Simulation summary

With r2SCAN+U, we obtain for Sr2NiNbO6 (C2/m) a states at the Fermi level per eV per atom of its element (Sr 4d) of 0.002, a states at the Fermi level per eV per atom of its element (Ni 3d) of 0.39, a states at the Fermi level per eV per atom of its element (Nb 4d) of 0.038 and a states at the Fermi level per eV per atom of its element (O 2p) of 0.14.
Calculations on SmFeC₂ (Amm2) with r²SCAN (remark: 4f levels left out) yield a computed band gap of 0.00 eV.